Simulation summary

Calculations on one triplet O2 molecule in GeS2 with an amorphous structure (at one cell's bottleneck, centred 2.62 Å from the nearest atom of the undisturbed glass, closest contact O to S 2.84 Å) with PBE0-D3(BJ) on r2SCAN+rVV10 geometries (remark: not checked against measurements; a learned potential made the glass; the search can miss sites where the gas takes an electron or reacts; the top is approximate, as no saddle converged) yield a percolation barrier for permeation through the glass, measured from the free gas of 0.31 eV and a diffusion activation energy ED (maximum along the most favourable pathway through the glass, measured from the most stable site) of 0.53 eV.
With r2SCAN+rVV10, we obtain for polar o-HfO2 with 6.25% of the cations replaced by Sc and 1.56% of the O sites left vacant as compensation ((001) film at -2% biaxial strain, one quasi-random Hf30Sc2O63 cell, uniform polarization reversal with the polar and spacer layers swapping roles) (remark: this method missed its lab check; real films switch at far lower fields) an ideal coercive field from the steepest point of the switching energy profile, forward of 16.1 MV/cm and an ideal coercive field from the steepest point of the switching energy profile, backward of 15.3 MV/cm.
With LC-ωPBE-D3(BJ)/SMD//B3LYP-D4 with no outer waters, we obtain for the aqueous conversion of [Y(C2H4O7P2)(H2O)4]⁻ (capped trigonal prismatic, singlet, ligand bound by 3 phosphoryl O, protonated at alcohol O) to [Y(C2H5O7P2)(OH)(H2O)6]⁻ (dodecahedral, singlet, ligand bound by 1 phosphoryl O, protonated at alcohol O and phosphoryl O) (balanced by liquid water; ligand, in any protonation state: 1-hydroxyethane-1,1-diphosphonate) (remark: not checked against measurements) a standard Gibbs free energy change at 25 °C of 53.5 kJ mol⁻¹.
With PBE0-D3(BJ) on r2SCAN+rVV10 geometries, we obtain for one Ar atom in GeO2 with an amorphous structure (remark: not checked against measurements; a learned potential made the glass) a solution energy at the most stable site (relative to the free gas, negative if bound, median of 5 cells) of -0.21 eV.
With PBE0-D3(BJ)/SMD//B3LYP-D4 with no outer waters, we obtain for the aqueous conversion of [Sc(NH2O)(H2O)5]²⁺ (distorted pentagonal bipyramidal, singlet, ligand bound by 1 O on N and 1 amine N) to [Sc(NH2O)(H2O)6]²⁺ (dodecahedral, singlet, ligand bound by 1 O on N and 1 amine N) (balanced by liquid water; ligand, in any protonation state: hydroxylamine) (remark: not checked against measurements) a standard Gibbs free energy change at 25 °C of 16.1 kJ mol⁻¹.
With r2SCAN on r2SCAN+rVV10 geometries, we obtain for an F atom (in F5Mo; bonded to Mo, and to Zn of the surface; F-Mo 2.09 Å, F-surface Zn 1.94 Å) of reacted MoF6 (split into F5MoO (with O from the slab, on Zn) and F (on Zn)) on ZnO(10-10) (wurtzite, clean surface) (coverage 0.75 per nm²) (remark: other products may be lower) a ground-state q_Bader(F) of -0.74 e, a Bader charge of F with the core hole (hole charge included) of -0.02 e and an adsorbate's uptake of Bader electrons in response to core ionisation (overstates the charge transfer) of 0.29.
With HSE06-D3(BJ) on r2SCAN+rVV10 geometries, we obtain for one Se atom on free-standing graphene with a single C vacancy whose 3 rim atoms are replaced by N (remark: r2SCAN+rVV10 missed the one such barrier measured; bonds of the sheet break open; the atom probably desorbs more easily than it passes; partly strain, at r2SCAN+rVV10's lattice constant) an activation energy for crossing the sheet from the site where it lands of 3.75 eV.
Calculations on the (Ge_{Si} + P_{Si}) complex in beta-Si3N4 (charge 0, spin 1/2, about C1 symmetry, nucleus: N with 2 Si at 1.66 to 1.69 Å and 1 Ge at 1.88 Å, 1.88 Å from the atom with the most spin) with HSE06 (remark: this charge is never the stable one) yield a spin-up minus spin-down p occupation in the atom's PAW sphere of 0.083 electrons.
With HSE06, we obtain for the (B_{Al} + Y_{Al}) complex in AlN (charge -1, spin 1/2, about Cs symmetry, nucleus: Y with 5 N at 2.16 to 2.62 Å, part of the defect, 3.17 Å from the atom with the most spin) (remark: the isotropic part lacks core polarization) a ⁸⁹Y hyperfine A-tensor eigenvalue of smallest magnitude of -16.6 MHz, an intermediate-magnitude principal value of the ⁸⁹Y hyperfine tensor of -17.0 MHz and a ⁸⁹Y hyperfine A-tensor eigenvalue of largest magnitude of -18.9 MHz.
With HSE06, we obtain for an Ar_{i} center in corundum-type Ga2O3 (remark: the carriers may be the host's own; a lower state may be missing; the guest may have taken a host atom's site; the host's gap may be too narrow; this method missed its lab check) a (4+/2+) transition level above the valence band of 1.07 eV and a (4+/2+) transition level below the conduction band of 3.56 eV.
Calculations on the oxygen monovacancy (V_O) in ZnInGaO4 (R3m) (ordered model, (1 Ga + 3 In)-coordinated O site, charge +2, no free-carrier scattering, 1e20 defects/cm³) with HSE06 (partly with r2SCAN force constants) + T-matrix and Boltzmann transport (remark: the same calculation in r2SCAN missed its lab check on dopants that give free carriers; the defect's scattering is probably a little low; the real, disordered material conducts heat much less well; a lower structure may have been missed; this charge state may not be the stable one) yield a mode-averaged phonon-defect scattering rate at ν = 0.5 THz of 0.026 ns⁻¹, a mode-averaged phonon-defect scattering rate at ν = 1 THz of 0.43 ns⁻¹ and a mode-averaged phonon-defect scattering rate at ν = 1.5 THz of 2.2 ns⁻¹.
Calculations on AlH2(iPr-amd) adsorbed on Al-terminated Ni2Al3(10-11) (iPr-amd: N,N'-diisopropylacetamidinate) with rev-vdW-DF2 (remark: this method missed its lab check) yield a surface binding energy of the adsorbate, Eb (negative if bound) of -2.14 eV and a ΔE_form (ref. Al(s), CH4(g), NH3(g), H2(g)) of 4.08 eV.